Computed values

a-GaZnO (Ga:Zn = 1:5), Zn atom (bonded to 4 O; 3.85 Å from the defect) at an O vacancy (charge 0; the missing O was bonded to 4 Zn; nearest metals Zn at 1.6 Å, Zn at 1.7 Å, Zn at 1.9 Å, Zn at 2.4 Å and Zn at 3.1 Å) by r2SCAN (remark: not checked against measurements; a learned potential made the glass; with the core hole its sign may differ) => initial-state Zn 1s binding-energy shift (relative to its element's mean in the defect-free film) -0.33 eV, initial-state Zn 1s binding-energy shift (relative to the same atom without the defect) -0.25 eV
amorphous Ga-Zn oxide (Ga:Zn = 1:1), Zn atom (bonded to 4 O; 2.69 Å from the defect) at interstitial H (charge +1; as a hydroxyl; nearest metals Ga at 2.4 Å, Zn at 2.6 Å, Zn at 2.6 Å, Ga at 2.6 Å and Zn at 2.7 Å) by r2SCAN (remark: not checked against measurements; a learned potential made the glass; without the cell's charged background, about 0.2 eV higher per unit of positive charge; with the core hole its sign may differ) => initial-state Zn 1s binding-energy shift (relative to its element's mean in the defect-free film) 0.20 eV, initial-state Zn 1s binding-energy shift (relative to the same atom without the defect) 0.06 eV
a-InZnO (In:Zn = 2:1), Zn atom (bonded to 4 O; 2.68 Å from the defect) at an O vacancy (charge 0; the missing O was bonded to 3 In and 1 Zn; nearest metals In at 1.6 Å, In at 2.1 Å, In at 2.4 Å, Zn at 2.7 Å and In at 3.7 Å) by r2SCAN (remark: not checked against measurements; a learned potential made the glass; it may ionize in a larger cell; with the core hole its sign may differ) => initial-state Zn 1s binding-energy shift (relative to its element's mean in the defect-free film) 0.55 eV, initial-state Zn 1s binding-energy shift (relative to the same atom without the defect) 0.30 eV
amorphous In-Ga-Zn oxide (In:Ga:Zn = 3:2:1), Zn atom (bonded to 4 O; to 5 O without the defect; 2.37 Å from the defect) at interstitial H (charge -1; as a hydroxyl; nearest metals Zn at 2.4 Å, Ga at 2.4 Å, Ga at 2.5 Å, Ga at 2.7 Å and In at 2.9 Å) by r2SCAN (remark: not checked against measurements; a learned potential made the glass; metals trap two of the electrons, and in HSE06 such forms are almost never as stable as charge +1; includes a lasting rearrangement of the glass; without the cell's charged background, about 0.2 eV higher per unit of positive charge; with the core hole its sign may differ) => initial-state Zn 1s binding-energy shift (relative to its element's mean in the defect-free film) 0.16 eV, initial-state Zn 1s binding-energy shift (relative to the same atom without the defect) 0.00 eV
a-InZnO (In:Zn = 1:5), Zn atom (bonded to 4 O; 3.35 Å from the defect) at an O vacancy holding two H (charge +2; as one H on metal and a hydroxyl; the missing O was bonded to 2 In and 2 Zn; nearest metals Zn at 1.8 Å, In at 2.4 Å, In at 2.4 Å, Zn at 2.8 Å and Zn at 3.6 Å) by r2SCAN (remark: not checked against measurements; a learned potential made the glass; without the cell's charged background, about 0.2 eV higher per unit of positive charge; with the core hole its sign may differ) => initial-state Zn 1s binding-energy shift (relative to its element's mean in the defect-free film) 0.12 eV, initial-state Zn 1s binding-energy shift (relative to the same atom without the defect) 0.03 eV
a-GaZnO (Ga:Zn = 1:2), Zn atom (bonded to 4 O; 3.65 Å from the defect) at an O vacancy with one H 4.0 Å away (charge -1; as H on metal; the missing O was bonded to 1 Ga and 2 Zn; the metals nearest to the vacant site are Zn at 1.4 Å, Zn at 1.7 Å, Ga at 2.1 Å, Ga at 3.1 Å and Zn at 3.2 Å) by r2SCAN (remark: not checked against measurements; a learned potential made the glass; metals trap two of the electrons, and in HSE06 such forms are almost never as stable as charge +1; without the cell's charged background, about 0.2 eV higher per unit of positive charge; with the core hole its sign may differ) => initial-state Zn 1s binding-energy shift (relative to its element's mean in the defect-free film) -0.03 eV, initial-state Zn 1s binding-energy shift (relative to the same atom without the defect) 0.16 eV
amorphous In-Ga-Zn-O (In:Ga:Zn = 1:1:2), Zn atom (with a share of the trapped electrons; neighbours O at 1.97, 2.01 and 2.49 Å; nearest metal Ga at 2.58 Å; 1.67 Å from the defect) at an O vacancy with one H 2.2 Å away (charge -1; as H on metal; the missing O was bonded to 2 Ga and 1 Zn; the metals nearest to the vacant site are Ga at 1.6 Å, Zn at 1.7 Å, Ga at 2.7 Å, Zn at 3.1 Å and Zn at 3.2 Å) by r2SCAN (remark: not checked against measurements; a learned potential made the glass; metals trap two of the electrons, and in HSE06 such forms are almost never as stable as charge +1; includes a lasting rearrangement of the glass; without the cell's charged background, about 0.2 eV higher per unit of positive charge; with the core hole its sign may differ) => initial-state Zn 1s binding-energy shift (relative to its element's mean in the defect-free film) 0.67 eV, initial-state Zn 1s binding-energy shift (relative to the same atom without the defect) 1.11 eV